{"formula": "PbBiFeTiO6", "sg": "Imm2", "case": "+3% biaxial strain in the (001) plane", "xc": "DFT-r2SCAN", "remark": "doubtful", "harmonic mean of the directional hole effective masses [m_0]": 1.828}
{"formula": "Pb2HfTiO6", "sg": "R3m", "xc": "GLLB-SC", "harmonic mean of the directional hole effective masses [m_0]": 0.728}
{"formula": "chalcopyrite BeSiN2", "sg": "I-42d", "case": "uniaxially strained by -1.6% along [001]", "xc": "DFT-PBE", "harmonic mean of the directional hole effective masses [m_0]": 0.729}
{"formula": "rhombohedral LaAlO3", "sg": "R-3c", "xc": "TPSS", "remark": "doubtful", "harmonic mean of the directional hole effective masses [m_0]": 1.609}